Computed values

- beta-Si3N4 (0001) surface, 6.0 NH2/nm² + 6.0 NH/nm², reaction N-H* + N-SiH2I* → (N)2SiH2* + HI (later ligand exchange; following N-H* + SiH2I2 → N-SiH2I* + HI; the grafted Si is bonded to one NH of the surface), 1.50 nm² slab cell: transition-state theory on rev-vdW-DF2//r²SCAN+rVV10 (remark: r2SCAN+rVV10 missed its lab check on barriers; the products lie above the transition state) log₁₀ of the first-order rate constant for barrier crossing at 100 °C, in s⁻¹ 0.6, log₁₀ of the first-order rate constant for barrier crossing at 200 °C, in s⁻¹ 2.9, log₁₀ of the first-order rate constant for barrier crossing at 300 °C, in s⁻¹ 4.4, log₁₀ of the first-order rate constant for barrier crossing at 400 °C, in s⁻¹ 5.4
- intermediate in the aqueous cleavage of the Si-O bond of Si(OH)-O at a corner of the cage Si4O6, whose other corners bear H (a cluster model of SiO2) by HF2⁻, 3 further explicit waters, etchant at 1 mol/L, associative path; at this point: adduct: ωB97M-V/SMD//B3LYP-D4 Wiberg bond index of the Si–O bond to the leaving group 0.47, charge of the central Si in Knizia's intrinsic atomic orbital scheme 1.90 e, intrinsic atomic orbital (IAO) charge of the departing oxygen -1.03 e, Si-F WBO (newly formed bond) 0.52
- M-phase (P21/c) ZrO2 (100) film with 6 layers of metal ions and vacuum on both sides, H2O coverage of 2 per 28 Å² on each side: r²SCAN+rVV10 (remark: this method missed its lab check) surface energy per unit area (mean of both faces, relative to the crystal and free H2O at 0 K) -0.09 J/m^2, E_ads per H2O on the clean slab (negative if exothermic) -1.767 eV
- the gas-phase dissociation nPrOH → C2H5 + CH2OH, parent molecule: 1-propanol: CCSD(T)//ωB97X-D3(BJ) (remark: not checked against measurements) bond dissociation energy (BDE) at 0 K 3.63 eV